DFT results

SiH₃Cl(ads) → SiH₃(ads) + Cl(ads) on RhSi(011) (MnP structure, b < a < c), Si termination, Si precoverage 12.6 nm⁻², slab area 1.58 × 10⁻¹⁴ cm² per cell; r²SCAN+rVV10//rev-vdW-DF2 (remark: the same calculation in rev-vdW-DF2 missed its lab check on clean surfaces' barriers; the search may have missed a lower arrangement of the layer); activation barrier from the adsorbed reactant 0.47 eV; energy of the transition state relative to the gas-phase reactant 0.10 eV
amorphous InGaZnO₄ with 6.9 OH/nm², band of the skeletal bend at Si bonded to two C, N and O (mixed with the skeletal bend at N bonded to two C and Si; In-O stretch of OH bonded to Ga and In; one mode per cell) at the reacting site before the step O-H* + O-SiMe2(NMe2)* → (O)2SiMe2* + HNMe2 (earlier: SiMe2(NMe2)2 binds at O-H and loses NMe2 as HNMe2), computational cell 1.2 nm² in area; PBEsol (remark: such values missed their lab check in r2SCAN+rVV10; one small patch, and a learned potential made the glass; less sure, as it couples to atoms that were held); harmonic wavenumber 346 cm-1
GaAl₇N₈ (Cm), Ce substitutional on Al, alloy with ordered site occupancy, 4b crystallographic site with 4 adjacent nitrogen atoms, 1.89 Å away on average; r²SCAN with HSE06 band edges (remark: less sure for a partly filled d or f shell; the host's gap may be too narrow; not checked against measurements); transition level above valence band (+1/0) 2.96 eV; transition level below conduction band (+1/0) 2.27 eV
Nb/Cu(111) (single adatom, B step, triangular microfacet); RPBE (remark: the same calculation in r2SCAN+rVV10 missed its lab check on barriers; the adatom is metastable, as it's lower once it enters or rearranges the surface; the saddle is unconfirmed; functionals disagree on its spin); hopping barrier on the upper terrace 0.039 eV; Ehrlich-Schwoebel barrier by a hop (descent saddle less terrace saddle) 0.767 eV; Ehrlich-Schwoebel barrier by exchange (descent saddle less terrace saddle) -0.030 eV
α-cristobalite SiO2(101) with 4.9 single silanols per nm², band of the rock of CH3 bonded to N (mixed with the antisymmetric deformation of CH3 bonded to N; the highest in wavenumber of 3 such; 3 modes per cell) at the reacting site after the step La-O-H* + Hf(NMe2)4 → La-O-Hf(NMe2)3* + HNMe2 (earlier: LaCp3 binds at O-H and loses Cp as CpH, then H2O replaces the grafted group's Cp with OH, releasing CpH (twice)), 1.6 nm² cell; PBEsol (remark: not checked against measurements; another conformer than in r2SCAN+rVV10; other bonds also changed, which the equation doesn't show; the product may have lower forms); infrared intensity (per cell, field normal to the surface) 11 km/mol
amorphous SiOₓ with x = 1.5 (modelled as Si44O66), one triplet O2 molecule, at one cell's lowest site, centred 2.99 Å from the nearest atom of the undisturbed glass, closest contact O to O 2.93 Å; r²SCAN on r²SCAN+rVV10 geometries (remark: not checked against measurements; the glass is a bond-switching model; the search can miss sites where the gas takes an electron or reacts); solution energy (from the free gas, negative if bound) -0.10 eV
bare anatase TiO₂(001) surface, etch step Cl2(g) → Cl (on 1 O and 1 Ti) + Cl (on 1 Ti), with the surface's Ti-O parted (Cl2 breaking its Cl-Cl bond), periodic surface cell, 1.28 nm² in area; r²SCAN+rVV10 (remark: the saddle covers only a later part of the step; the surface is metastable, as it has a lower form); zero-point correction to the activation barrier (from the start of the path) 0.00 eV; zero-point correction to the transition-state energy (relative to the separated reactants) 0.04 eV
a bilayer of WSSe (Se-W-S from the bottom) on WSSe (S-W-Se from the bottom) in AbA BcB stacking, under a vertical pressure of 8 GPa, sites lettered from the bottom, anions in capitals; optB86b-vdW (remark: not checked against measurements); electrostatic potential step (vacuum above minus below) -107.7 mV; interlayer shear mode of rigid layers 30.5 cm-1; interlayer breathing mode of rigid layers 53.5 cm-1; splitting of the top two valence bands at K 152 meV; mean electrostatic potential at the upper layer's atoms minus the lower's -102.7 mV
zinc orthostannate (P4₁22), Ag interstitial; DD-RSH-CAM + a hydrogenic model with r²SCAN's band mass (remark: a lower state may be missing; less sure for a partly filled d or f shell; the host's gap may be too wide; this method missed its lab check); transition level above valence band (+1/0) 4.75 eV; transition level below conduction band (+1/0) 0.03 eV
TiN(100) surface carrying 5.6 adsorbed iodine atoms per nm², with no adsorbates beforehand, reaction HI(g) → I(surface) + 1/2 H2(g), periodic surface cell, 0.71 nm² in area; rev-vdW-DF2//r²SCAN+rVV10 (remark: not checked against measurements); mean reaction energy (from zero up to this coverage) -1.57 eV
interstitial oxygen near the interface between amorphous HfO₂ and the underlying amorphous SiO₂, site 1.0 Å deep on the a-HfO₂ side of interface 2, coordination 2 Hf + 1 O for q = +2, 2 Hf + 1 Si for q = -2; HISS (remark: one site in one model; the defect moves or rebonds away from this site; not converged with the cell's size; the same calculation in HSE06 missed its lab check); transition level above valence band of amorphous HfO2 (0/-2) 2.82 eV
monoclinic zirconium dioxide, Si substitutional on Zr neighboring a Si substitutional on Zr, charge +1, spin 1/2, about C1 symmetry, nucleus: Zr with 7 O at 2.04 to 2.37 Å, 2.16 Å from the atom with the most spin; HSE06 (remark: the isotropic part is numerically unsure by about 3 MHz; the isotropic part lacks core polarization); isotropic ⁹¹Zr hyperfine coupling a 8.94 MHz